initially bare Mo(110), then modified (added Cl: 7.2 per nm²), recoil ejection of Cl from the surface, kick along the outward normal to the Cl atom, which has 3 Cl-Mo bonds to the surface and is outermost, 0.84 nm² cell at 0 K
functional: r2SCAN
mean d_Cl-Mo to the surface prior to the kick: 2.57 angstrom
net Bader charge of the kicked chlorine atom prior to recoil: -0.57 e
mean Bader charge ⟨q_Mo⟩ of its bonding partners before the recoil: 0.26 e